HfTiW2C3 in Cm, monoclinic, on the lattice of TiNbW2C3 by DFT (PBEsol) -> theoretical bandgap energy 0.0 eV
CsKI2O6 in Pm, monoclinic by DD-RSH-CAM -> theoretical bandgap energy 5.8 eV